DFT results

Task: estimate the r2SCAN result for PuRu2SiC [Cmcm].
Answer: density of states at the Fermi level 0.80 per eV per atom

Task: estimate the r²SCAN+rVV10 result for the 237Np Mössbauer spectrum of K2CrNpTe4 [P2/m].
Answer: chemical isomer shift of neptunium with respect to NpAl₂ 18 mm/s

Task: estimate the HSE06 result for GdBi₄O₈ [Cm].
Answer: calculated band gap Eg 0.59 eV

Task: estimate the r²SCAN+rVV10 result for SrSbAs [P21/m].
Answer: second-order elastic constant C46 2.7 GPa

Task: estimate the r2SCAN result for BaSrNF [R3m].
Answer: bulk/shear modulus ratio 2.62, P-wave velocity VP 3.85 km s⁻¹, transverse speed of sound 1.94 km s⁻¹, average speed of sound 2.17 km s⁻¹, Debye temperature θD 235 K and amorphous limit of the lattice thermal conductivity 0.57 W/m-K

Q: What does r2SCAN give for LaPt₂In [Amm2]?
A: The plasma frequency ωp is 3.88 eV, the rms band velocity at the Fermi level is 6.95 ×10⁵ m/s, the electrical resistivity times electron MFP is 24.3 ×10⁻¹⁶ Ω m², the lowest Drude plasma frequency is 1.83 eV, the ωp,max is 4.79 eV and the ρ0λ along the best axis is 16.0 ×10⁻¹⁶ Ω m².

Task: estimate the r2SCAN result for W9CoAl3C3 [P63/mmc].
Answer: volume 13.2 A^3/atom

Task: estimate the GW (G0W0 from r²SCAN) result for La2CoFeO6 [R-3].
Answer: calculated minimum direct energy gap 1.99 eV, calculated SOC-corrected band gap 1.91 eV, abs(E_VBM↑ − E_VBM↓) 0.20 eV, absolute energy difference between the majority- and minority-spin CBMs 0.44 eV, quasiparticle renormalization factor Z at the VBM 0.65 and spectral weight of the quasiparticle peak at the CBM 0.66

Q: What does r²SCAN+rVV10 give for C₁₄H₁₂BBrN₂O₂ [C2/m]?
A: The main component Vzz of the EFG tensor at Br is 71.9 ×10²¹ V/m², the bromine electric field gradient (EFG) asymmetry parameter is 0.07, the magnitude of the Br quadrupole coupling constant is 537 MHz and the Br NQR frequency ν_NQR (highest line) is 269 MHz.

Task: estimate the r2SCAN result for LuZnSn₂ [P4/nmm].
Answer: Sn 5s PDOS per atom integrated over occupied states 1.4, occupied Sn 5s band center relative to the Fermi level -7.49 eV, Sn 5p PDOS per atom integrated over occupied states 2.9 and occupied Sn 5p band center relative to the Fermi level -3.01 eV

Task: estimate the r2SCAN result for YNiAl [Pbcm].
Answer: shortest Ni–Al bond length 2.52 Å and shortest Y–Ni bond length 2.84 Å

Q: What does r2SCAN give for La₂CuAu₃Zn₄ [P-4m2]?
A: The La 5d PDOS per atom integrated over occupied states is 2.4, the occupied La 5d band center relative to the Fermi level is -2.41 eV, the La 4f PDOS per atom integrated over occupied states is 0.2, the occupied La 4f band center relative to the Fermi level is -1.78 eV, the Cu 3d PDOS per atom integrated over occupied states is 9.8 and the occupied Cu 3d band center relative to the Fermi level is -2.93 eV.

Q: What does r2SCAN give for Li2US3 [C2/m]?
A: The U 6d PDOS per atom integrated over occupied states is 2.4, the U 5f PDOS per atom integrated over occupied states is 2.9, the occupied U 5f band center relative to the Fermi level is -1.23 eV, the S 3p PDOS per atom integrated over occupied states is 4.7 and the occupied S 3p band center relative to the Fermi level is -3.28 eV.

Task: estimate the r²SCAN+U shifted to the HSE06 gap result for Cs3Na2UCl9 [P-3m1].
Answer: long-wavelength index of refraction 1.64, high-frequency dielectric constant ε∞ 2.69, refractive index at 589 nm 1.67, long-wavelength Δn 0.010, birefringence at a wavelength of 589 nm 0.012 and Abbe value 38

Task: estimate the r2SCAN result for YbPtIn₄ [Cmcm].
Answer: worst-axis resistivity scaling figure of merit ρ0 × λ 24.5 ×10⁻¹⁶ Ω m²

Q: What does r²SCAN+rVV10 give for RaSr₃Br₈ [I4/mmm]?
A: The shortest Sr–Br bond length is 3.21 Å and the shortest Ra–Br bond length is 3.34 Å.